Simulation summary

otherwise clean silicon (001)-(2×1) surface, reaction SiHCl2* → SiCl2* + H* (decomposition of an adsorbed fragment; the group's H moves to a surface Si atom that is three or more bonds from its site, and its Si atom bonds to a surface Si atom that is bonded to its site) at neighbouring atoms of two dimers in one row (Si-SiHCl2 and Si-H), 2.36 nm² cell by HSE06-D3(BJ)//r²SCAN+rVV10 (remark: r2SCAN+rVV10 missed its lab check on barriers; a lower path may exist; the reference surface isn't in its lowest form; the reference surface relaxed to a lower form) → barrier height 1.27 eV, E$_{a}$,rev 1.93 eV
aluminum fluoride, Al primary knock-on atom (PKA), α-AlF3 structure, bonded to 6 F, 176-atom cell at 0 K, kicked along [-0.28 1 -0.72 -0.28], 24° from pointing at a bonded neighbour, on a line that passes 0.8 Å from the F atom 1.6 Å ahead by r²SCAN molecular dynamics → highest kinetic energy reached by any atom except the primary knock-on atom after a recoil of 11.9 eV 4.1 eV, highest kinetic energy reached by any atom except the primary knock-on atom after a recoil of 17.2 eV 6.0 eV, highest kinetic energy reached by any atom except the primary knock-on atom after a recoil of 20.6 eV 7.1 eV, highest kinetic energy reached by any atom except the primary knock-on atom after a recoil of 24.8 eV 8.6 eV, highest kinetic energy reached by any atom except the primary knock-on atom after a recoil of 29.7 eV 10.0 eV, highest kinetic energy reached by any atom except the primary knock-on atom after a recoil of 35.7 eV 11.9 eV
initially bare Ag(111), after adsorbing 3.5 H per nm², reaction 1/2 H2(g) → H(surface), 0.86 nm² cell by r²SCAN+rVV10 (remark: this method missed its lab check) → mean reaction energy between zero coverage and this coverage 0.08 eV, incremental reaction energy, averaged from 1.2 per nm² up to this coverage 0.07 eV
amorphous In-Ga-Zn-O (In:Ga:Zn = 10:1:1), In atom (neighbours O at 2.02, 2.11, 2.12, 2.17 and 2.18 Å; nearest metal Zn at 2.92 Å), defect-free, quenched sample 5 by r²SCAN (remark: not checked against measurements; a learned potential made the glass) → initial-state contribution to the In 1s binding energy shift from the average over In atoms in the defect-free film -0.07 eV
polar orthorhombic (Pca21) Hf0.25Zr0.75O2 with Mg on 3.12% of the cation sites and compensating vacancies on 1.56% of the O sites, stress-free, one quasi-random Zr24Hf7MgO63 cell, single domain, axis 1 the long one and 3 along the polarization as counted from fluorite by PBEsol (remark: not checked against measurements) → stiffness coefficient C11 352 GPa, stiffness coefficient C22 368 GPa, stiffness coefficient C33 368 GPa, stiffness coefficient C23 125 GPa, stiffness coefficient C13 110 GPa, stiffness coefficient C12 140 GPa
amorphous In-Ga-Zn-O (In:Ga:Zn = 3:2:1), O atom (bonded to 2 Ga and 1 Zn; 2.86 Å from the defect) at an O vacancy with one H 2.9 Å away (charge -1; as H on metal; the missing O was bonded to 1 In, 1 Ga and 2 Zn; the metals nearest to the vacant site are Ga at 1.7 Å, In at 1.9 Å, Zn at 2.2 Å, Zn at 2.3 Å and In at 3.6 Å) by r²SCAN (remark: such values missed their lab check; a learned potential made the glass; it may ionize in a larger cell; metals trap two of the electrons, and in HSE06 such forms are almost never as stable as charge +1) → ¹⁷O quadrupole coupling C_Q (eQV_zz/h) 5.11 MHz, η$_{Q}$ 0.64
H-terminated InN(0001), reaction N2H4(g) + H* → N2H3* + H2(g) (exchange with a surface group; the molecule's H atom bonds to the surface group's H atom, and the rest of the molecule stays on the surface) at a surface In atom, H on three top atoms in four, 1.30 nm² cell by r²SCAN+rVV10 (remark: not checked against measurements; other bonds change too) → adsorption energy before reaction, E(adsorbed) − E(separated) -1.98 eV, energy of reaction between isolated reactants and isolated products -1.09 eV, energy of reaction from isolated reactants to adsorbed products, before any product desorbs -1.14 eV, desorption energy of the gas-phase product 0.04 eV
reaction Mo(CH2CHCH2)Cp(CO)2* → Mo(CH2CHCH2)Cp(CO)* + CO* on Mo(321) precovered with 10.8 O per nm², 1.67 nm² cell by harmonic transition-state theory on RPBE//rev-vdW-DF2 (remark: an adsorbed state may be short-lived; it may split as it lands; the barrier may be far too high, as the path may not begin at the reactant's lowest pose; the saddle has no imaginary mode on a rigid slab; may be too fast, as any rise to the separated fragments isn't counted; the reactant is unbound in this method, so this means little) → log10 of the rate constant of the forward reaction in s⁻¹ at 200 °C -23.1, log10 of the rate constant of the forward reaction in s⁻¹ at 300 °C -17.4, log10 of the rate constant of the forward reaction in s⁻¹ at 400 °C -13.4
reactant-side complex on the gas-phase abstraction pathway from Ga(C$_{2}$H$_{5}$)$_{3}$ + O to Ga(CH$_{3}$CH)(C$_{2}$H$_{5}$)$_{2}$ + OH, triplet by ωB97M-V//ωB97X-D3(BJ) (remark: not checked against measurements) → ΔH_298 with respect to the isolated reactants -145.9 kJ/mol
β-ZrF$_{4}$(100) surface, reaction Zr* + 4 F* + en(g) → Zr vacancy + ZrF4(en)(g) (en = ethylenediamine) at a top Zr atom (originally bonded to 6 F), 1.54 nm² cell by r²SCAN+rVV10 (remark: not checked against measurements) → overall energy of reaction per atom etched 1.55 eV
MnCl$_{2}$ (bulk) (R-3m), etch reaction MnCl2(s) + CH3CN(g) → MnCl2(CH3CN)(g) by r²SCAN+rVV10 → overall energy of reaction per atom etched 1.40 eV
amorphous Ga-Zn-O with Ga:Zn = 1:1, O atom (bonded to 2 Ga and 1 Zn; 2.75 Å from the defect) at an O vacancy with one H 2.2 Å away (charge -1; as H on metal; the missing O was bonded to 1 Ga and 3 Zn; the metals nearest to the vacant site are Zn at 1.5 Å, Zn at 1.9 Å, Zn at 2.1 Å, Ga at 2.3 Å and Ga at 3.4 Å) by r²SCAN (remark: such values missed their lab check; a learned potential made the glass; the structure isn't a minimum in HSE06; metals trap two of the electrons) → ¹⁷O quadrupole coupling C_Q (eQV_zz/h) 5.12 MHz, η$_{Q}$ 0.88
initially bare Ge(100), with buckled dimers (p(2×2)), then modified (added F: 4.7 per nm²), recoil ejection of F from the surface, kick along the outward normal to the F atom, which has 1 F-Ge bond to the surface and is outermost, 1.28 nm² cell at 0 K by RPBE on r²SCAN geometries (remark: the same calculation in r2SCAN missed its lab check on differences between elements' cohesive energies) → single-point removal energy of neutral F with no geometry optimization 4.51 eV
dimerized Si$_{0.5}$Ge$_{0.5}$(100)-(2×1) with all dimer atoms singly capped by hydrogen, etch step (*Ge)2(*SiH)Ge• + HBr(g) → (*Ge)2(*SiH)GeBr + H(g) (the dangling bond taking Br from HBr), 1.22 nm² cell by rev-vdW-DF2//r²SCAN+rVV10 (remark: r2SCAN+rVV10 missed its lab check on barriers; a lower path may exist; no saddle was found; one random arrangement of the alloy; semilocal DFT tends to lower or remove radicals' barriers) → activation barrier relative to the adsorbed reactants 1.01 eV
amorphous phase of InGaZnO$_{4}$ (270 K/ps quench), interstitial H (charge 0; as H on metal; nearest metals Zn at 1.8 Å, Zn at 2.0 Å, In at 2.3 Å, Ga at 2.7 Å and Ga at 3.1 Å) by HSE06 (remark: not checked against measurements; a learned potential made the glass) → E(q) − ½[E(q−1) + E(q+1)], positive when this form is never stable, hydride only at -1 2.18 eV
In_Si near the a-SiO$_{2}$/a-InGaZnO$_{4}$ interface, 2.1 Å into the amorphous SiO2 from interface 2, at a site bonded to 4 O by HSE06 (remark: one site in one model; includes a wider rearrangement of the stack; involves a charge at which the stack's own anions bond to each other; not converged with the cell's size; this method missed its lab check) → Fermi level above the amorphous InGaZnO$_{4}$ VBM at which charge states +1 and -1 have equal formation energy 1.16 eV, separation between the amorphous InGaZnO$_{4}$ conduction-band edge and the +1/-1 trap level, E$_{C}$ − E$_{t}$ 1.46 eV, Fermi level above the amorphous SiO$_{2}$ VBM at which charge states +1 and -1 have equal formation energy 2.18 eV, separation between the amorphous SiO$_{2}$ conduction-band edge and the +1/-1 trap level, E$_{C}$ − E$_{t}$ 5.29 eV